DFT results

r²SCAN+rVV10 with HSE06 band edges predicts that lanthanum chromite (001) (Pnma) with a gallium phosphide (110) (F-43m) overlayer has a ΔEv (GaP relative to LaCrO3) of 1.98 eV and a ΔEc (GaP relative to LaCrO3) of -0.22 eV.